Simulation summary

Ag1 Co1 O4 [#38] was studied in rev-vdW-DF2, where its density ρ equals 6.186 g/cc, its ⟨d<sub>NN</sub>⟩ equals 1.952 Å, its length of lattice vector a equals 4.086 Å, its b equals 2.868 Å, its c lattice constant equals 10.57 Å and its mean Ag-site bond distance (CN = 6) equals 2.119 Å.
Within GGA-PBEsol, CsLaO2 [P63/mmc] is found to have a density ρ of 6.151 g/cc, a ⟨d<sub>NN</sub>⟩ of 2.614 Å, a length of lattice vector a of 3.736 Å, a c lattice constant of 13.57 Å and a mean La-site bond distance (CN = 6) of 2.451 Å.
Within GGA-PBE, rock-salt YN [Fm-3m] (+0.8% uniaxial strain along [110]) is found to have a density ρ of 5.795 g/cc, a ⟨d<sub>NN</sub>⟩ of 2.444 Å, a distance from nitrogen to the closest atom in its first coordination shell of 2.444 Å, a largest N–ligand distance in the first coordination shell of 2.456 Å and an average strain perpendicular to the loading direction of -0.153 %. Experiment gives unstrained YN (cubic, Fm-3m) a density of 5.87 g/cm³.
ScIn3N4 [Cm] was studied in r²SCAN, where its density ρ equals 6.024 g/cc, its ⟨d<sub>NN</sub>⟩ equals 2.135 Å, its length of lattice vector a equals 23.41 Å, its b equals 3.548 Å, its c lattice constant equals 6.127 Å and its conventional unit-cell parameter β equals 105.1 °.
Ge1 Hf1 O4 [#14] was studied in GGA-PBE, where its density ρ equals 7.798 g/cc, its ⟨d<sub>NN</sub>⟩ equals 1.943 Å, its length of lattice vector a equals 5.560 Å, its b equals 4.683 Å, its c lattice constant equals 5.555 Å and its conventional unit-cell parameter β equals 111.9 °.
Within GGA-PBEsol, BAl3As4 [Amm2] is found to have a density ρ of 3.962 g/cc, a ⟨d<sub>NN</sub>⟩ of 2.276 Å, a length of lattice vector a of 3.846 Å, a b of 7.748 Å, a c lattice constant of 11.01 Å and a mean B-site bond distance (CN = 4) of 2.205 Å.
ordered Hf<sub>0.5</sub>Ti<sub>0.5</sub>S<sub>2</sub> [#59] was studied in GGA-PBEsol, where its density ρ equals 4.474 g/cc, its ⟨d<sub>NN</sub>⟩ equals 2.390 Å, its length of lattice vector a equals 3.488 Å, its b equals 4.899 Å, its c lattice constant equals 15.41 Å and its mean Ti-site bond distance (CN = 4) equals 2.387 Å.
Within rev-vdW-DF2, I8 Sn1 Sr3 [#156] is found to have a density ρ of 4.391 g/cc, a ⟨d<sub>NN</sub>⟩ of 3.263 Å, a length of lattice vector a of 4.680 Å, a c lattice constant of 27.85 Å and a mean Sr-site bond distance (CN = 6) of 3.273 Å.